DFT results

When orthorhombic ZnTi₂O₂(PO₄)₂ (Fdd2) is calculated with r2SCAN, the calculated least direct gap is 3.47 eV.

We ran HSE06 on monoclinic FrPN₂ (C2/c) and found that its calculated least direct gap is 4.08 eV, its calculated band gap with spin-orbit coupling is 4.08 eV and its calculated least direct gap with spin-orbit coupling is 4.08 eV.